formula  case  theory  Nb–N distance [Å]  central atom–ligand distance d(Nb–Br) [Å]  Br–Nb–Br angle [deg]  Br-Nb-N bond angle [deg]
gaseous Nb(NtBu)Br2  name: dibromo(tert-butylimido)niobium  ωB97X-D3(BJ)  1.718  2.457  135  112